Q: What does rev-vdW-DF2 give for TaVSi in P3m1?
A: The DOS within ~0.2 eV of EF is 0.606 states/eV per atom.

Task: estimate the vdW-DF-cx result for cubic LiRhIn2 in Fm-3m.
Answer: DOS within ~0.2 eV of EF 0.378 states/eV per atom and average Fermi velocity 8.880 10⁵ m/s

Task: estimate the LDA result for Au.
Answer: DOS within ~0.2 eV of EF 0.279 states/eV per atom and average Fermi velocity 13.46 10⁵ m/s

Q: What does rSCAN give for hexagonal Ag2O in P-3m1 (on the lattice of Ag2F)?
A: The DOS within ~0.2 eV of EF is 0.828 states/eV per atom and the average Fermi velocity is 2.415 10⁵ m/s.